{"formula": "TiTa6V12WS38", "sg": "P1", "case": "(001) slab", "xc": "DFT (r2SCAN)", "remark": "on the V side of (001), next to V", "dissociation barrier of adsorbed CH4 (r2SCAN) [eV]": 1.52, "ΔE‡_diss from CH4(g) (r²SCAN) [eV]": 0.98, "r2SCAN energy of CH4 fragments coadsorbed on neighboring sites [eV]": 0.77, "r2SCAN transition-state energy for CH4 dissociation [eV]": 0.98}
{"formula": "CaThB4C4", "sg": "P4/mnc", "case": "(001) slab", "xc": "DFT (r2SCAN)", "remark": "on (001), next to Th", "dissociation barrier of adsorbed CH4 (r2SCAN) [eV]": 0.18, "r2SCAN transition-state energy for CH4 dissociation [eV]": -0.08}
{"formula": "TiSi39C40", "sg": "Pm", "case": "(010) slab", "xc": "DFT (r2SCAN)", "remark": "on the SiC side of (010), C nearest to Si, H to C", "dissociation barrier of adsorbed CH4 (r2SCAN) [eV]": 0.46}
{"formula": "TbCu4Cd", "sg": "F-43m", "case": "(111) slab", "xc": "DFT (r2SCAN)", "remark": "on the Tb side of (111), C next to Tb, H to Cu and Tb", "dissociation barrier of adsorbed CH4 (r2SCAN) [eV]": 1.05, "ΔE‡_diss from CH4(g) (r²SCAN) [eV]": 0.84, "r2SCAN transition-state energy for CH4 dissociation [eV]": 0.84}
{"formula": "Na17CaMg18RhBi17", "sg": "Cm", "case": "(001) slab", "xc": "DFT (r2SCAN)", "remark": "on the Na8Ca side of (001), C next to Ca and Rh, H to Rh", "dissociation barrier of adsorbed CH4 (r2SCAN) [eV]": 0.61, "ΔE‡_diss from CH4(g) (r²SCAN) [eV]": 0.53, "r2SCAN energy of CH4 fragments coadsorbed on neighboring sites [eV]": -0.36, "r2SCAN transition-state energy for CH4 dissociation [eV]": 0.53}